Calculations on Eu2O2(CO3) in Cmcm, No. 63 with r²SCAN yield a theoretical bandgap energy of 0.31 eV.
Calculations on BaRu2B2 in I4/mmm, No. 139 with r²SCAN yield a theoretical bandgap energy of 0.00 eV.
Calculations on Sc3ZnN in Pm-3m, No. 221 with r²SCAN yield a theoretical bandgap energy of 0.00 eV.
Calculations on Ba3(BO3)P in P63/mmc, No. 194 with HSE06 yield a theoretical bandgap energy of 2.27 eV.
Calculations on RuOF2 in Immm, No. 71 with HSE06 yield a theoretical bandgap energy of 2.22 eV.
With r²SCAN, we obtain for Y2Pt4InGa3 in P-4m2, No. 115 a theoretical bandgap energy of 0.00 eV.
Calculations on BaPdPbSn2 in I4mm, No. 107 with HSE06 yield a theoretical bandgap energy of 0.00 eV.
With HSE06, we obtain for SrGa2P2 in P2/m, No. 10 a theoretical bandgap energy of 1.03 eV.
Calculations on SrCa5Br12 in C2/m, No. 12 with HSE06 yield a theoretical bandgap energy of 5.76 eV.
Calculations on La5Y3S8 in R-3m, No. 166 with r²SCAN yield a theoretical bandgap energy of 0.00 eV.
With HSE06, we obtain for LiNd2RhO6 in P21/c, No. 14 (remark: 4f levels left out) a theoretical bandgap energy of 1.19 eV.
Calculations on TlScP2S6 in Fdd2 with HSE06 yield a theoretical bandgap energy of 3.28 eV.
Calculations on Sc3Mg2Zr in P4/mmm with r²SCAN yield a theoretical bandgap energy of 0.00 eV.
With r²SCAN, we obtain for La3Cd2Sb3O14 in R-3m, No. 166 a theoretical bandgap energy of 2.74 eV.
With HSE06, we obtain for CsSbTeO6 in Imma, No. 74 a theoretical bandgap energy of 2.62 eV.
Calculations on BaFeN2 in C2/c, No. 15 with HSE06 yield a theoretical bandgap energy of 0.61 eV.